DFT results

* polar Pca2_1 Hf0.5Zr0.5O2(001) slab between the (110) faces of two tungsten electrodes shorted together, 8 cation planes thick, ordered alloy, bcc W strained to fit the film, single domain, polarization counted from cubic fluorite, with Si in place of all the outermost cations at its top interface, polarized away from the top interface: PBEsol on r2SCAN+rVV10 geometries (remark: not checked against measurements; an interface reacted) n-type Schottky barrier shift at the top interface with respect to the stoichiometric case 0.31 eV
* a shorted capacitor of polar (Pca21) Hf0.5Zr0.5O2 (001) between Ti-ended TiN(111) electrodes, 8 cation planes thick, ordered alloy, rock-salt TiN strained to fit the film, abrupt single-domain model, polarization counted from cubic fluorite, with 1/2 O added and 1/2 H added for each outermost cation at its top interface, polarized away from the top interface: LDA on r2SCAN+rVV10 geometries (remark: not checked against measurements; the film became distorted at an interface; the reference film became distorted at an interface) n-type Schottky barrier shift at the top interface with respect to the stoichiometric case -0.11 eV
* a shorted capacitor of polar (Pca21) HfO2 (111) between Ru(0001) electrodes, 6 cation planes thick, hcp Ru strained to fit the film, abrupt single-domain model, polarization counted from cubic fluorite, with 1 O removed for each outermost cation at its top interface, polarized toward the top interface: r2SCAN+rVV10 (remark: not checked against measurements) n-type Schottky barrier shift at the top interface with respect to the stoichiometric case -0.73 eV
* ferroelectric Pca2_1 Hf0.5Zr0.5O2(001) film sandwiched between Ta-terminated TaN(111) electrodes under short-circuit conditions, 8 cation planes across the film, ordered alloy, misfit taken up by straining the rock-salt TaN, abrupt single-domain approximation, P measured from cubic fluorite, 1/2 H inserted per terminal cation at the top interface, downward polarization: PBEsol on r2SCAN+rVV10 geometries (remark: not checked against measurements; an electrode reconstructed in the reference capacitor) n-type Schottky barrier shift at the top interface with respect to the stoichiometric case -0.08 eV